Calculated properties

amorphous HfO2 on amorphous InGaZnO4, O atom (bonded to 3 Hf at 1.99 to 2.04 Å; 5.8 Å into the amorphous HfO2 from the interface) in a stack
functional: r2SCAN ΔSCF on HSE06 geometries
remark: atoms' shifts narrowly missed their lab check; one small model of the interface
ΔE_B(O 1s) referenced to the average line position inside the a-HfO2 layer: 0.18 eV

amorphous InGaZnO4 cooled from the melt at 270 K/ps, Ga atom (bonded to 5 O; 3.63 Å from the defect) at an O vacancy with one H 3.5 Å away (charge -1; as H on metal; the missing O was bonded to 1 In and 3 Zn; the metals nearest to the vacant site are In at 1.6 Å, In at 1.8 Å, Zn at 2.0 Å, Zn at 3.6 Å and In at 3.9 Å)
functional: r2SCAN
remark: not checked against measurements; a learned potential made the glass; metals trap two of the electrons, and in HSE06 such forms are almost never as stable as charge +1; includes a lasting rearrangement of the glass; without the cell's charged background, about 0.2 eV higher per unit of positive charge; with the core hole its sign may differ
initial-state ΔBE(Ga 1s) vs. the Ga mean in the defect-free film: -0.22 eV
Ga 1s binding energy shift in the initial-state approximation, relative to the same atom without the defect: 0.06 eV

Si3H8(a) → SiH3SiH2(a) + SiH3(a) on Si-terminated NiSi2(111) with 7.8 adsorbed CO per nm², lateral cell area: 1.15 nm²
functional: RPBE//rev-vdW-DF2
remark: the layer has a lower arrangement that the search missed; counts from the reactant's rearranged layer; the top may be too high, as its layer is in a higher form than the reactant's; the layer is metastable; only an estimate, as no saddle converged
saddle-point energy with respect to the gaseous reactant: 2.93 eV
transition-state energy relative to that on the clean surface, both referenced to the gas phase: 1.58 eV

reaction Si3H8* → SiH3SiH2SiH2* + H* on Ru/Si-terminated CsCl-type RuSi(110) with 2.1 trimethylenemethane (tmm) per nm² preadsorbed, 0.97 nm² cell, tmm: trimethylenemethane
functional: optB88-vdW//rev-vdW-DF2
remark: not checked against measurements; an adsorbate has partly split; it may split as it lands; the surface itself rearranges
surface reaction energy ΔE, each adsorbate in its own cell: -0.26 eV

isolated Ag adatom on Al(100)
functional: transition-state theory on RPBE with r2SCAN+rVV10's prefactor
remark: the same calculation in r2SCAN+rVV10 missed its lab check on barriers; the prefactor is assumed, and may be tenfold off
single-path rate of place exchange between adatom and surface atom at 25 °C: 26000 s⁻¹
single-path rate of place exchange between adatom and surface atom at 100 °C: 1.1e+06 s⁻¹
single-path rate of place exchange between adatom and surface atom at 250 °C: 7.6e+07 s⁻¹
single-path rate of place exchange between adatom and surface atom at 400 °C: 8.1e+08 s⁻¹

hydroxylated monoclinic HfO2(001), with 7.6 bridging OH per nm², then modified (OH replaced by F: 5.7 per nm²), recoil ejection of Hf from the surface, kick along the outward normal to the Hf atom, which has 4 Hf-O and 2 Hf-F bonds to the surface and lies 1.16 Å below the highest atom, 1.06 nm² cell at 0 K, one trajectory after a recoil of 21.52 eV, the departing fragment being the kicked atoms with any ligands that hung on them, less any that have broken away
functional: r2SCAN molecular dynamics
remark: may be off, as the trajectory didn't conserve energy well
μ of the departing fragment within its integration spheres at 11.8 fs: 0.00 μB
μ of the departing fragment within its integration spheres at 22.3 fs: 0.00 μB
μ of the departing fragment within its integration spheres at 35.8 fs: 0.00 μB
μ of the departing fragment within its integration spheres at 49.3 fs: 0.00 μB
μ of the departing fragment within its integration spheres at 65.8 fs: 0.00 μB
μ of the departing fragment within its integration spheres at 85.3 fs: 0.00 μB

amorphous Ga2O3, Ga atom (with a share of the trapped electrons; neighbours O at 1.89, 2.02, 2.10 and 2.10 Å; nearest metal Ga at 2.54 Å; 1.51 Å from the defect) at an O vacancy holding one H (charge -1; as H on metal; the missing O was bonded to 3 Ga; nearest metals Ga at 1.4 Å, Ga at 1.5 Å, Ga at 2.6 Å, Ga at 2.8 Å and Ga at 3.4 Å)
functional: r2SCAN ΔSCF
remark: not checked against measurements; a learned potential made the glass; the structure isn't a minimum in HSE06; metals trap two of the electrons; without the cell's charged background, about 0.2 eV higher per unit of positive charge
Ga 2p XPS binding energy shift vs. the mean over Ga atoms in the defect-free film: -0.49 eV

4H-silicon carbide (space group P6_3mc), Mg_Si–F_i center, h configuration on the Si sublattice, M(q = -1) = 0 μ_B, M(q = -2) = 1 μ_B, with the q = -1 state metastable
functional: HSE06
remark: a lower electronic state was found; one charge is never the lowest (negative U); such values missed their lab check
E_rel (q = -1, from the q = -2 geometry): 1.68 eV